First-principles data

Task: estimate the ωB97M-V/SMD//B3LYP-D4 result for the transition state in the aqueous cleavage of the Ge-H bond of GeH2(GeH3)-H (a cluster model of germanium) by F⁻ with NH4⁺ (3 further explicit waters, etchant at 1 mol/L, its parts already together, direct path with no adduct; at this point: Ge-F forms, Ge-H breaks and H transfer).
Answer: WBI(Ge–H_leaving) 0.30, partial charge on the central Ge from IAO population analysis 0.58 e, IAO-derived partial atomic charge on the H being displaced -0.21 e and WBI of the forming Ge–F bond 0.36

Q: What does ωB97M-V/SMD//B3LYP-D4 give for the intermediate in the aqueous cleavage of the Ge-H bond of GeH(GeH3)2-H (a cluster model of germanium) by NH2O⁻ (3 further explicit waters, etchant at 1 mol/L, associative path; at this point: adduct)?
A: The WBI(Ge–H_leaving) is 0.93, the partial charge on the central Ge from IAO population analysis is 0.31 e, the IAO-derived partial atomic charge on the H being displaced is -0.10 e and the Ge–O Wiberg index for the newly created bond is 0.24.

Task: estimate the ωB97M-V/SMD//B3LYP-D4 result for the intermediate in the aqueous cleavage of the Ge-H bond of GeH2(SiH3)-H (a cluster model of SiGe) by NH2O⁻ (3 further explicit waters, etchant at 1 mol/L, associative path; at this point: adduct).
Answer: WBI(Ge–H_leaving) 0.75, partial charge on the central Ge from IAO population analysis 0.35 e, IAO-derived partial atomic charge on the H being displaced -0.26 e and Ge–O Wiberg index for the newly created bond 0.27